Computed values

## Al1 In2 (#15), germanium substitutional on aluminum (Ge_Al), 1 in 8
HSE06 results
remark: doubtful
substitutional energy: 0.29 eV

## L12 zirconium trialuminide (#221)
PBEsol results
DOS within ~0.4 eV of EF: 0.428 states/eV per atom

## S4 Te1 Zr1, neutral vacant tellurium site (Va_Te) in a sheet, 36-atom cell, from the pure elements
HSE06 results
remark: doubtful: it includes the strain energy of another functional's geometry
ΔEf: 3.40 eV

## TiNbPdZn (P4mm)
PET-OMAD-S (machine-learned potential) results
frequency of the lowest Γ-point optical mode (negative values denote imaginary frequencies): 99.83 1/cm

## Sc2Ni6Si (C2/m), (110) surface, 8.6 Å film
PBEsol results
calculated band gap: 0.00 eV

## Hf3 S6 Se4 Zr2 (#156), neutral vacant hafnium site (Va_Hf) (next to 6 Se), 45-atom cell
rVV10 results
remark: doubtful: the moment doesn't fit the electron count, so bands are partly filled on this k-mesh
cell spin magnetic moment: 1.72 Bohr magnetons
maximum local spin moment: 0.212 Bohr magnetons

## Au6 Hf1 Pd2, (100) slab, about 12 Å thick (on the ordered crystal's own axes)
PBEsol results
DOS within ~0.2 eV of EF: 0.446 states/eV per atom

## boron nitride (#216), cobalt substitutional on boron (Co_B), 3.7% Co
r2SCAN results
a-axis length: 3.642 Å
average nearest-neighbor distance at the 4-coordinate dopant site: 1.779 Å
ΔV_atom/V_atom: 2.717 %